crystal	space group	case	functional	remark	result
Zr2InN MAX phase	-	(0001) in-plane biaxial strain of +1.5%	hybrid DFT (HSE06)	-	softest optical mode frequency at q = 0 (negative if unstable) 66.50 1/cm
NbNiCu2	Pmmn	-	SevenNet-0 (machine-learned potential)	doubtful: it relaxed to a cell whose proportions differ from the given one's by over 8%	modulus of rigidity (Hill average) 35.09 GPa; isotropic Young's modulus in the Voigt–Reuss–Hill (VRH) scheme 98.83 GPa; ν_H 0.408; polycrystalline longitudinal sound velocity 5.043 km s⁻¹; shear sound speed (polycrystalline) 1.985 km s⁻¹; θ_D^el 284.9 K